Calculated properties

[PBEsol (partly with r2SCAN force constants) + T-matrix] 3C-silicon carbide (space group F-43m), Ag dopant on a C site (Ag_C), q = +3 (remark: not checked against measurements; the defect's scattering is probably a little low; a charged defect's resonance can depend on the cell's size; from a small supercell, whose images affect the defect strongly): lowest phonon scattering resonance frequency (sharp or broad) from phase-shift analysis = 2.0 THz